At the ωB97M-V/SMD//B3LYP-D4 level, the first transition state in the aqueous oxidation of the Si-Ge bond of Si(OH)2-Ge on an edge of a ten-atom cage cut from silicon and capped with H, as on a (100) face, with Si elsewhere (a cluster model of SiGe) by H2O2 (3 further explicit waters, etchant at 1 mol/L, multistep oxidation; at this point: Si-O forms and H transfer) shows a Wiberg bond index of the Si–Ge bond to the leaving group of 0.76, a central Si atomic charge (IAO) of 1.22 e, a partial charge on the leaving germanium from intrinsic atomic orbital analysis of -0.23 e and a WBI of the forming Si–O bond of 0.34.